Formula; Space group; System; Method; Remark; Formation energy from the elements [eV/atom]
Sr2LaFe3O9; P-3m1; -; TM; doubtful: it includes the strain energy of another functional's geometry; -2.31
SrScAgTe3; Cmcm; -; r2SCAN; -; -1.28
CoIr2Ni3Si6; P4mm; -; r2SCAN; -; -0.42
ordered AgSn0.5Ge0.5SiP3; P1; P1 order with 50% unlike pairs; LDA; doubtful: it includes the strain energy of another functional's geometry; -0.04
Ba2ZnSeO6; R-3m; -; r2SCAN; -; -2.02
Ga5AlN3As3; P3m1; -; r2SCAN; -; -0.27
NbCoPtAl; F-43m; -; BLYP; -; -0.49
Rh4Zn3Bi; I4/mmm; -; HSE06; doubtful: it includes the strain energy of another functional's geometry; -0.51
TaRh3; I4/mmm; -; vdW-DF-cx; doubtful: it includes the strain energy of another functional's geometry; -0.56
ordered In0.5Ga0.5As0.5Sb0.5; Pmmm; -; PBEsol; -; 0.15
Co2Al3; P-3m1; -; PBEsol; -; -0.44
zinc blende CaAs; -; -; PET-MAD-S 1.6 (machine-learned potential); -; -0.45
WPt2Co; Cmcm; -; AM05; doubtful: it includes the strain energy of another functional's geometry; -0.20
TiNb2Ru4Al; R-3m; -; PET-OMat-S (machine-learned potential); -; -0.53
Y5Ti3Sb8; R-3m; -; PBEsol; -; -0.84
PtSeTe; C2/m; -; optB88-vdW; -; -0.35
C16H11ClO; P1; -; r²SCAN+rVV10; -; -0.09
FeAu7; I4/mmm; -; BEEF-vdW; doubtful: it includes the strain energy of another functional's geometry; 0.16
Co3Rh3Pt2; Pmm2; -; r2SCAN; doubtful: it includes the strain energy of another functional's geometry; -0.05
Y4CGa2; I4/mmm; -; r²SCAN+D3(BJ)-ATM; -; -0.59
Cs2AgCl; Cmcm; -; WC; doubtful: it includes the strain energy of another functional's geometry; -0.95
Zr3Co8In; P3m1; spins ferromagnetic; PBEsol; -; -0.30
Au2SbSe; R-3m; -; HSE06; -; 0.04
BaFePtP2; F222; -; r2SCAN; -; -0.87